When one Hf atom replacing an Si atom in the topmost plane of the tetragonal MoSi2(110) surface terminated by both Mo and Si is calculated with rev-vdW-DF2 (remark: this method missed its lab check on pure metals), the formation energy of substitutional Hf on the Si site (referenced to the elemental solids) is 0.03 eV and the energy of segregation from the corresponding site 4.5 Å deep to this site (negative if favorable) is -1.48 eV.

When Zr in place of one Ni atom 5.2 Å below the ferromagnetic Ni(100) surface is calculated with r²SCAN+rVV10 on rescaled rev-vdW-DF2 geometries (remark: the same calculation in rev-vdW-DF2 missed its lab check on pure metals), the Zr_Ni defect formation energy (μ_Zr from solid Zr, μ_Ni from ferromagnetic bulk Ni) is -0.50 eV.

We ran BEEF-vdW on rescaled rev-vdW-DF2 geometries on the TiSi(210) slab with one Nb atom substituted at the Ti site 3.1 Å below its Si/Ti-terminated surface (lattice parameters b < c < a) (remark: the same calculation in rev-vdW-DF2 missed its lab check on pure metals) and found that its formation energy of substitutional Nb on the Ti site (referenced to the elemental solids) is 0.12 eV and its energy of segregation from the corresponding site 5.1 Å deep to this site (negative if favorable) is -0.09 eV.

We ran rev-vdW-DF2 on Mg in place of one Zr atom 4.3 Å below the Si-terminated ZrSi2(021) surface (axes c < a < b) (remark: this method missed its lab check on pure metals) and found that its formation energy of substitutional Mg on the Zr site (referenced to the elemental solids) is 3.14 eV and its energy of segregation from the corresponding site 4.6 Å deep to this site (negative if favorable) is 0.11 eV.

When Sc substituting for one Pd atom at a depth of 2.3 Å in Pd(111) is calculated with rev-vdW-DF2 (remark: this method missed its lab check on pure metals), the formation energy of substitutional Sc on the Pd site (referenced to the elemental solids) is -4.11 eV and the energy of segregation from the corresponding site 4.5 Å deep to this site (negative if favorable) is -0.29 eV.

We ran rev-vdW-DF2 on In in place of one Ru atom 0.3 Å below the Ru(10-11) surface (remark: this method missed its lab check on pure metals) and found that its formation energy of substitutional In at the Ru site relative to InH3(g) − 3/2 H2(g) and Ru(s) is -3.23 eV and its energy of segregation from the corresponding site 4.4 Å deep to this site (negative if favorable) is -2.22 eV.

When Hf on one Si site 0.3 Å below the Si-terminated C49-TiSi2(021) surface (lattice parameters a < c < b) is calculated with BEEF-vdW on rescaled rev-vdW-DF2 geometries (remark: the same calculation in rev-vdW-DF2 missed its lab check on pure metals; the real surface would probably be partly covered by its own adatoms), the formation energy of substitutional Hf on the Si site (referenced to the elemental solids) is 0.80 eV and the energy of segregation from the corresponding site 5.1 Å deep to this site (negative if favorable) is -1.13 eV.

When one Mg_N substitutional defect in the outermost atomic plane of the ε-TaN(10-11) surface with N termination (Mg shifts off the site during geometry optimization) is calculated with BEEF-vdW on rescaled rev-vdW-DF2 geometries (remark: the same calculation in rev-vdW-DF2 missed its lab check on pure metals), the defect formation energy of substitutional Mg at N site, referenced to elemental solid Mg and gaseous NH3 minus 3/2 H2 is 1.80 eV.

When Nb in place of one Si atom 0.4 Å below the Si-terminated NbSi2(10-12) surface is calculated with r²SCAN+rVV10 on rescaled rev-vdW-DF2 geometries (remark: the same calculation in rev-vdW-DF2 missed its lab check on pure metals), the formation energy of substitutional Nb on the Si site (referenced to the elemental solids) is 1.60 eV and the energy of segregation from the corresponding site 4.1 Å deep to this site (negative if favorable) is -0.27 eV.

When an Re atom occupying an Cu site in amorphous Cu50Ta50 (site average) is calculated with RPBE on r²SCAN geometries (remark: not checked against measurements; a learned potential made the glass; only 2 sites gave a value), the energy of substitution with Re and Cu chemical potentials taken from the bulk elements is -0.12 eV.

We ran BEEF-vdW on rescaled rev-vdW-DF2 geometries on Ga in place of one Al atom 5.7 Å below the Al-terminated NiAl(100) surface (remark: the same calculation in rev-vdW-DF2 missed its lab check on pure metals; the clean slab may be magnetic) and found that its formation energy of substitutional Ga at the Al site relative to GaH3(g) − 3/2 H2(g) and Al(s) is -0.73 eV.

We ran RPBE on rescaled rev-vdW-DF2 geometries on Ta substituting for one Mo atom at a depth of 5.2 Å in Mo(111) (remark: the same calculation in rev-vdW-DF2 missed its lab check on pure metals) and found that its formation energy of substitutional Ta on the Mo site (referenced to the elemental solids) is -0.36 eV.

We ran BEEF-vdW on rescaled rev-vdW-DF2 geometries on a single Pd-for-Ni substitution (site depth 3.8 Å) in Ni-terminated δ-Ni2Si(100) (unit cell with b < a < c) (remark: the same calculation in rev-vdW-DF2 missed its lab check on pure metals; the clean slab may be magnetic) and found that its Pd_Ni defect formation energy (μ_Pd from solid Pd, μ_Ni from ferromagnetic bulk Ni) is 0.31 eV.

We ran r2SCAN meta-GGA on Ag on Zr's site in amorphous Zr41Si11N48 (mean over sites) (remark: not checked against measurements; a learned potential made the glass) and found that its energy of substitution with Ag and Zr chemical potentials taken from the bulk elements is 3.89 eV.

When the Si-terminated TaSi2(10-12) surface with one Si atom at 1.9 Å depth replaced by Sc is calculated with rev-vdW-DF2 (remark: this method missed its lab check on pure metals), the formation energy of substitutional Sc on the Si site (referenced to the elemental solids) is 1.58 eV and the energy of segregation from the corresponding site 4.2 Å deep to this site (negative if favorable) is 0.33 eV.

We ran BEEF-vdW on rescaled rev-vdW-DF2 geometries on Rh substituting for one Nb atom at a depth of 4.6 Å in Nb(110) (remark: the same calculation in rev-vdW-DF2 missed its lab check on pure metals) and found that its formation energy of substitutional Rh on the Nb site (referenced to the elemental solids) is -1.30 eV.

When an Be atom occupying an Ru site in amorphous Ru80P20 (site average) is calculated with r2SCAN meta-GGA (remark: not checked against measurements; a learned potential made the glass), the energy of substitution with Be and Ru chemical potentials taken from the bulk elements is -0.37 eV.

We ran RPBE on rescaled rev-vdW-DF2 geometries on the Sc-terminated ScSi(010) surface with one Sc atom at 2.6 Å depth replaced by Zn (lattice parameters c < a < b) (remark: the same calculation in rev-vdW-DF2 missed its lab check on pure metals) and found that its formation energy of substitutional Zn on the Sc site (referenced to the elemental solids) is 2.53 eV and its energy of segregation from the corresponding site 4.8 Å deep to this site (negative if favorable) is 0.00 eV.

We ran r2SCAN meta-GGA on an Li atom occupying an Ta site in amorphous Ta40W35Si25 (site average) (remark: not checked against measurements; a learned potential made the glass; only 2 sites gave a value) and found that its energy of substitution with Li and Ta chemical potentials taken from the bulk elements is 1.01 eV.

When an Li atom occupying an Ni site in amorphous Ni60Nb40 (site average) is calculated with r2SCAN meta-GGA (remark: not checked against measurements; a learned potential made the glass; only 2 sites gave a value), the energy of substitution with Li and Ni chemical potentials taken from the bulk elements is 1.13 eV.

When one Rh atom filling a single Ta vacancy 1.3 Å beneath the Al-terminated (110) facet of Al3Ta is calculated with r²SCAN+rVV10 on rescaled rev-vdW-DF2 geometries (remark: the same calculation in rev-vdW-DF2 missed its lab check on pure metals), the formation energy of substitutional Rh on the Ta site (referenced to the elemental solids) is -0.14 eV and the energy of segregation from the corresponding site 4.0 Å deep to this site (negative if favorable) is 0.13 eV.

We ran rev-vdW-DF2 on substitutional Sc replacing one N atom at a depth of 2.1 Å beneath the TiN(100) surface (Sc shifts off the site during geometry optimization) (remark: this method missed its lab check on pure metals; run without spin, though it may be magnetic; metastable, as a structure with a displaced host atom lies over 1 eV lower) and found that its defect formation energy of substitutional Sc at N site, referenced to elemental solid Sc and gaseous NH3 minus 3/2 H2 is 10.19 eV and its energy of segregation from the corresponding site 4.3 Å deep to this site (negative if favorable) is 0.36 eV.

We ran r²SCAN+rVV10 on rescaled rev-vdW-DF2 geometries on Sc substituting for one Rh atom at a depth of 5.2 Å in Rh(110) (remark: the same calculation in rev-vdW-DF2 missed its lab check on pure metals; run without spin, though it may be magnetic) and found that its formation energy of substitutional Sc on the Rh site (referenced to the elemental solids) is -2.23 eV.

When the CoAl(110) slab with one Sc atom substituted at the Co site 0.2 Å below its Al/Co-terminated surface (Sc shifts off the site during geometry optimization) is calculated with RPBE on rescaled rev-vdW-DF2 geometries (remark: the same calculation in rev-vdW-DF2 missed its lab check on pure metals), the Sc_Co defect formation energy (μ_Sc from solid Sc, μ_Co from ferromagnetic bulk Co) is -0.13 eV and the energy of segregation from the corresponding site 4.1 Å deep to this site (negative if favorable) is -2.19 eV.

When an La atom occupying an Ta site in amorphous Ta40W35Si25 (site average) is calculated with PBEsol on r²SCAN geometries (remark: not checked against measurements; a learned potential made the glass; only 2 sites gave a value), the energy of substitution with La and Ta chemical potentials taken from the bulk elements is 2.73 eV.